| crystal | space group | system | functional | result |
|---|---|---|---|---|
| MnV2S6 | C2/m | sheet, 2 layers | PBEsol+DMFT | largest long-lived d-shell local moment in the paramagnetic state 1.642 μB; maximum instantaneous local moment of a d shell 2.389 μB; mass enhancement factor 2.123 |
| Co4FeHf | F-43m, No. 216 | neutral Co-on-Hf antisite defect, supercell of 24 atoms | PBEsol+DMFT | largest long-lived d-shell local moment in the paramagnetic state 2.628 μB; maximum instantaneous local moment of a d shell 2.823 μB |